ωB97X-D3(BJ) predicts that an intermediate of the gas-phase ligand exchange Ir(EtCp)(cod) + AlCl3 → Ir(cod)Cl + Al(EtCp)Cl2 (singlet, with both the old and the new bonds; cod: 1,5-cyclooctadiene) has an Al–C distance (bond formed in the reaction) of 2.02 Å and an Al–C Mayer BO (bond made in the reaction) of 0.93.
ωB97X-D3(BJ) gives gas-phase protolytic ligand exchange between Al(CH3)2Cl and (CH3)2NNH2 forming Al(CH3N(CH3)NH)(CH3)Cl and CH4 a bond length r(Al–C) (reactant 1, reacting bond) of 1.94 Å, a first-reactant Mayer bond order for the Al–C bond that undergoes reaction of 1.10, a net charge on the Al atom in reactant 1 by Hirshfeld partitioning of 0.58 e, a reacting H-N bond distance in reactant 2 of 1.01 Å and a Mayer's bond order for the reacting hydrogen-nitrogen bond in the second-listed reactant of 0.99.
ωB97X-D3(BJ) gives the metathesis reaction AlH(C$_2$H$_5$)$_2$ + BH$_3$ → AlH$_2$(C$_2$H$_5$) + BH$_2$CH$_2$CH$_3$ in the gas phase a bond length r(Al–C) (reactant 1, reacting bond) of 1.96 Å, a first-reactant Mayer bond order for the Al–C bond that undergoes reaction of 1.03, a net charge on the Al atom in reactant 1 by Hirshfeld partitioning of 0.54 e, a reacting B-H bond distance in reactant 2 of 1.20 Å, a Mayer's bond order for the reacting boron-hydrogen bond in the second-listed reactant of 0.98 and a Hirshfeld charge of the boron atom in the second reactant of 0.18 e.
ωB97X-D3(BJ) gives the reactant complex of the gas-phase ligand exchange Ti(CH3)2Cp2 + AlCl3 → Ti(CH3)2CpCl + AlCpCl2 (singlet state) an Al–C distance (bond formed in the reaction) of 4.30 Å and an Al–C Mayer BO (bond made in the reaction) of 0.00.